First-principles data

| formula | theory | remark | result |
|---|---|---|---|
| KCl(100) [Fm-3m] on a Ba3P4(010) [Fdd2] substrate | r2SCAN+rVV10 with HSE06 band edges | - | valence band step from Ba3P4 to KCl -4.37 eV; conduction band step from Ba3P4 to KCl 1.16 eV |
| V2O5(001) [P21/m] on a HfO2(101) [P42/nmc] substrate | r2SCAN+rVV10 with HSE06 band edges | - | valence band step from HfO2 to V2O5 -1.48 eV; conduction band step from HfO2 to V2O5 -4.95 eV |
| Mg3Sb2(0001) [P-3m1] on a K3Bi(0001) [P63/mmc] substrate | r2SCAN+rVV10 with HSE06 band edges | - | valence band step from K3Bi to Mg3Sb2 -0.461 eV; conduction band step from K3Bi to Mg3Sb2 -0.114 eV |
| PdS2(001) [Pbca] on a NaScO2(0001) [R-3m] substrate | r2SCAN+rVV10 with HSE06 band edges | - | valence band step from NaScO2 to PdS2 -0.0833 eV; conduction band step from NaScO2 to PdS2 -4.96 eV |
| CdS(110) [F-43m] on a RbGeI3(110) [Pm-3m] substrate | r2SCAN+rVV10 with HSE06 band edges | - | valence band step from RbGeI3 to CdS -1.30 eV; conduction band step from RbGeI3 to CdS 0.450 eV |
| ZrO2(001) [P42/nmc] on a CaS(100) [Fm-3m] substrate | r2SCAN+rVV10 with HSE06 band edges | - | valence band step from CaS to ZrO2 -2.89 eV; conduction band step from CaS to ZrO2 -0.594 eV |
| Fm-3m SrF2(111) on P63/mmc CaIn2P2(0001), fit 3 | r2SCAN+rVV10 with HSE06 band edges | - | valence band step from CaIn2P2 to SrF2 -6.23 eV; conduction band step from CaIn2P2 to SrF2 1.70 eV |
| P63mc BeO(10-10) on Pna21 BeSiN2(010) | r2SCAN+rVV10 with HSE06 band edges | - | valence band step from BeSiN2 to BeO -1.46 eV; conduction band step from BeSiN2 to BeO 1.63 eV |
| LaOCl(001) [P4/nmm] on a Cu2O(110) [Pn-3m] substrate | r2SCAN+rVV10 with HSE06 band edges | - | valence band step from Cu2O to LaOCl -3.89 eV; conduction band step from Cu2O to LaOCl -0.244 eV |
| K2SiF6(111) [Fm-3m] on a CdF2(111) [Fm-3m] substrate | r2SCAN+rVV10 with HSE06 band edges | - | valence band step from CdF2 to K2SiF6 -1.10 eV; conduction band step from CdF2 to K2SiF6 3.88 eV |
| BaSiO3(001) [P212121] on an InGaN2(110) [Pmc21] [wurtzite (10-10)] substrate | r2SCAN+rVV10 with HSE06 band edges | - | valence band step from InGaN2 to BaSiO3 -2.17 eV; conduction band step from InGaN2 to BaSiO3 2.69 eV |
| Bi2O2Te(101) [I4/mmm] on a NaCl(100) [Fm-3m] substrate | r2SCAN+rVV10 with HSE06 band edges | - | valence band step from NaCl to Bi2O2Te 3.28 eV; conduction band step from NaCl to Bi2O2Te -3.20 eV |
| Pmc21 AlGaN2(010) [wurtzite (10-10)] on C2/c ZnSiO3(100) | r2SCAN+rVV10 with HSE06 band edges | - | valence band step from ZnSiO3 to AlGaN2 1.31 eV; conduction band step from ZnSiO3 to AlGaN2 0.147 eV |
| MoS2(0001) [P63/mmc] on a NdBO3(011) [Pnma] substrate | r2SCAN+rVV10 with HSE06 band edges | 4f levels left out | valence band step from NdBO3 to MoS2 0.242 eV; conduction band step from NdBO3 to MoS2 -4.73 eV |
| R-3m NaInSe2(10-11) on R-3m RbErS2(0001) | r2SCAN+rVV10 with HSE06 band edges | 4f levels left out | valence band step from RbErS2 to NaInSe2 -0.784 eV; conduction band step from RbErS2 to NaInSe2 -2.17 eV |
| MgF2(110) [P42/mnm] on a Nb2O5(100) [C2/c] substrate | r2SCAN+rVV10 with HSE06 band edges | - | valence band step from Nb2O5 to MgF2 -2.08 eV; conduction band step from Nb2O5 to MgF2 3.45 eV |
| AlP(110) [F-43m] on an Y6WO12(10-11) [R-3] substrate, coincidence cell 3 | r2SCAN+rVV10 with HSE06 band edges | - | valence band step from Y6WO12 to AlP 2.57 eV; conduction band step from Y6WO12 to AlP 0.421 eV |
| CaF2(110) [Fm-3m] on a SrTa2O6(100) [Pnma] substrate | r2SCAN+rVV10 with HSE06 band edges | - | valence band step from SrTa2O6 to CaF2 -1.37 eV; conduction band step from SrTa2O6 to CaF2 3.32 eV |
| Cu2MgSiS4(010) [Pmn21] on a V2O5(001) [P21/m] substrate | r2SCAN+rVV10 with HSE06 band edges | - | valence band step from V2O5 to Cu2MgSiS4 1.74 eV; conduction band step from V2O5 to Cu2MgSiS4 2.02 eV |
| ZnTe(110) [F-43m] on an InP(110) [F-43m] substrate | r2SCAN+rVV10 with HSE06 band edges | - | valence band step from InP to ZnTe 0.290 eV; conduction band step from InP to ZnTe 0.942 eV |
| CaSe(100) [Fm-3m] on a RbHoSe2(0001) [R-3m] substrate | r2SCAN+rVV10 with HSE06 band edges | 4f levels left out | valence band step from RbHoSe2 to CaSe -2.76 eV; conduction band step from RbHoSe2 to CaSe -2.48 eV |
| P42/mnm MgF2(100) on I-42d CuPN2(101) | r2SCAN+rVV10 with HSE06 band edges | - | valence band step from CuPN2 to MgF2 -4.69 eV; conduction band step from CuPN2 to MgF2 1.65 eV |
| BaF2(111) [Fm-3m] on an AgScO2(01-12) [R-3m] substrate, coincidence cell 2 | r2SCAN+rVV10 with HSE06 band edges | - | valence band step from AgScO2 to BaF2 -3.63 eV; conduction band step from AgScO2 to BaF2 1.68 eV |
| P63mc ZnO(0001)B on R3m MoS2(0001), fit 2 | r2SCAN+rVV10 with HSE06 band edges | - | valence band step from MoS2 to ZnO 0.0682 eV; conduction band step from MoS2 to ZnO 1.18 eV |